Calculated properties

silanol-terminated α-quartz SiO2(0001) slab (geminal SiOH: 9.7 nm⁻²), C atom (in C12H33HfN4; bonded to 2 H, N and C; C-N 1.48 Å, C-C 1.51 Å) of reacted Hf(NEtMe)4 (turned into C12H33HfN4 (with H from the slab, on O)), coverage 0.70 per nm²; HSE06 ΔSCF on r2SCAN+rVV10 geometries (remark: not checked against measurements; other products may be lower); C 1s chemical shift referenced to the carbon atom bonded to 2 H, N and C in the free tetrakis(ethylmethylamido)hafnium molecule 0.74 eV
bare Ru(0001), C atom (in C4H11OSi; bonded to 3 H and Si) of reacted SiMe3(OEt) (split into C4H11OSi (on Ru) and CH3 (on Ru)), coverage 0.99 per nm²; RPBE ΔSCF on r2SCAN+rVV10 geometries (remark: not checked against measurements; other products may be lower); core-level C 1s binding-energy shift (relative to C bonded to 3 H and Si in gaseous SiMe3(OEt), after adding the adsorbate-free surface's work function) -1.44 eV